Calculated properties

* Ca/ZrO₂ interface: r2SCAN with HSE06 band edges (remark: a learned potential made the glass; doubtful) p-type barrier height 4.36 eV
* Pt₃Os/ZrO₂ interface: r2SCAN with HSE06 band edges (remark: a learned potential made the glass; doubtful) p-type barrier height 3.00 eV
* cubic YP(100) on top of cubic PbS(100): r2SCAN+rVV10 with HSE06 band edges (remark: this method failed a lab check: a barrier's change between two metals on one substrate) p-type barrier height 0.125 eV
* PtZr/SiO₂ interface: r2SCAN with HSE06 band edges (remark: a learned potential made the glass; doubtful) p-type barrier height 5.58 eV